## omega-phase titanium, (10-11) facet, d_slab = 6.8 Å
r2SCAN results
surface energy: 2.21 J/m2
expt.: Ti (P63/mmc): mean surface energy 1.7 J/m²

## V6Pb2O [P-3m1]
r2SCAN results
heat of formation: -0.35 eV per atom

## Pt3Ti2NiAl9 [R3]
SevenNet-l3i5 (machine-learned potential) results
atomic volume: 16.5 Å3/atom

## calcite-type iron(III) borate, zinc substitutional on iron, 1/8 substitution
r2SCAN results
unit-cell edge length a: 4.620 Å
c: 14.50 Å
⟨d_NN⟩ (dopant site, 6-fold coordination): 2.093 Å
relative variation of the volume per atom: -0.040 %

## MgSc4AgZn2 [R-3m], (11-20) facet, d_slab = 4.8 Å
PBEsol results
electron work function: 3.82 eV

## KIrS2 [R-3m], (11-20) facet, d_slab = 9.3 Å
PBEsol results
ionisation energy: 3.54 eV

## LiAgCu4Ga2S8 [Amm2]
PET-OMat-S (machine-learned potential) results
aggregate shear-wave velocity V_S: 1.934 km/s
Debye temperature from elastic constants: 242.6 K

## In2PAs [Cm], Mg substituting for In (site 1 of 8), 1 in 16
PBEsol results
remark: doubtful: it relaxed to a cell whose proportions differ from the given one's by over 8%
substitution energy E_sub: 0.12 eV

## Hf2Sn3S9Se [Cm], sheet, 1 monolayer
HSEsol results
theoretical band-gap energy: 1.76 eV

## Cu2VS4 [P-42m], sheet, 1 monolayer
HSE06+D3(BJ) results
remark: doubtful: it includes the strain energy of another functional's geometry
heat of formation: -0.37 eV per atom

## MgRuGa [I4mm], (110) facet, d_slab = 9.0 Å
MS1 results
remark: doubtful: it includes the strain energy of another functional's geometry
surface energy: 1.63 J/m2

## Mg5Zn2In [Fmmm], tin substitutional on indium, 1/4 substitution
HSE06 results
substitution energy E_sub: -0.08 eV

## Cs2In2As2O [C2/m], (010) surface, 6.5 Å film
r2SCAN results
ionisation energy: 3.91 eV

## Hf2TiVN4 [R-3m]
SevenNet-l3i5 (machine-learned potential) results
heat of formation: -1.59 eV per atom

## MgGa2SnN4 [Pm], neutral magnesium vacancy, relative to the pure elements, supercell of 32 atoms
PBEsol results
formation enthalpy: 6.60 eV

## Zr4CrZn3 [P4/mmm], (110) facet, d_slab = 6.9 Å
PBEsol results
electron work function: 4.11 eV

## Ca2RhZn3 [P63/mmc], (10-10) facet, d_slab = 4.6 Å
r2SCAN results
electron work function: 2.51 eV

## Co4CuGa5 [P4/mmm], (110) surface, 4.0 Å film
r2SCAN results
electron work function: 4.54 eV

## SrPtGe [P213], (001) facet, d_slab = 13.2 Å
PBEsol results
surface energy: 1.10 J/m2

## germanium(IV) selenide [Fdd2]
GAM results
theoretical band-gap energy: 1.72 eV
expt.: GeSe2 (amorphous): optical gap 2.1 eV (298 K)

## Cs2KNiF6 [Fm-3m]
AM05 results
near-Fermi-level density of states (DOS, window half-width ≈ 0.4 eV): 0.309 states/eV per atom
spin polarisation in the vicinity of the Fermi level: 80.46 %
maximum local spin moment: 0.764 μ_B

## SrLiCuO2 [P-4m2]
r2SCAN results
atomic volume: 14.2 Å3/atom

## Mg2Pt9Ag [P4/mmm], tin substitutional on magnesium, 1/8 substitution
PBEsol results
near-Fermi-level density of states (DOS, window half-width ≈ 0.4 eV): 0.758 states/eV per atom

## Mn4FeNi5 [C2/m], neutral Mn vacancy (next to 2 Fe, 4 Mn and 8 Ni), 30-atom cell, from the pure elements
PBEsol results
formation enthalpy: 1.35 eV